Computed values

## gas-phase reaction WF2Cl4 → WF2Cl3 + Cl
PBE0-D3(BJ) results
W-Cl bond length to the leaving ligand in the reactant: 2.277 Å
Wiberg-Mayer bond order to the leaving group (total): 0.94
reciprocal of the compliance constant of the bond that breaks: 243 N/m
Q$_{Bader}$(L), L = leaving ligand, reactant geometry: -0.43 e
electronic dissociation energy to unrelaxed fragments: 328 kJ/mol

## elementary step Ir(C$_2$H$_5$)(CO)$_3$* + H* → Ir(CO)$_3$* + C$_2$H$_6$* on Ir(111)
harmonic transition-state theory on RPBE//rev-vdW-DF2 results
remark: the barrier may be far too high, as the path may not begin at the reactant's lowest pose; only an estimate, as no saddle converged
log10 of the site-normalized backward rate constant in s⁻¹ at unit coverages, 300 °C: -1.4